Simulation summary

compound & system & theory & remark & result \\
\hline
AB-type thermal ALD of CoSi (A = Co(TMEDA)Cl2, B = SiH3Cl) on the Co,Si-terminated CoSi(100) surface & doses: 10 Pa for 2 s then 100 Pa for 10 s, with 5 s purges, tmeda: tetramethylethylenediamine & a mean-field microkinetic model on rev-vdW-DF2 (worse than guessing on published processes) & this model missed its lab check; growth from the precursor alone may be false; the precursor already loosens a ligand as it lands; the model has no sink for the precursor's carbon, so any that stays limits growth; some by-products' volatility is assumed; self-limited growth, off the film's composition, with solid C favoured; the amount may depend on the film's assumed reach & net areal density of Co atoms added per cycle at 300 °C 16 atoms/nm²; net areal density of Si atoms added per cycle at 300 °C 32 atoms/nm² \\
thermal ALD of CoSi2 on Si-terminated CoSi2(111) from Co(tmeda)Cl2, then Si2Cl6, then H2 & doses: 10 Pa for 2 s then 100 Pa for 10 s then 100 Pa for 10 s, with 5 s purges, tmeda: tetramethylethylenediamine & a mean-field microkinetic model on optB88-vdW//rev-vdW-DF2 (worse than guessing on published processes) & this model missed its lab check; growth from the precursor alone may be false; the precursor already loosens a ligand as it lands; the model has no sink for the precursor's carbon, so any that stays limits growth; some by-products' volatility is assumed; saturation is unsure, as dense layers rebuild the surface; self-limited growth, off the film's composition & net areal density of Co atoms added per cycle at 300 °C 4.2 atoms/nm²; net areal density of Si atoms added per cycle at 300 °C 0.00 atoms/nm²; net areal density of Co atoms added per cycle at 400 °C 4.1 atoms/nm²; net areal density of Si atoms added per cycle at 400 °C 0.00 atoms/nm² \\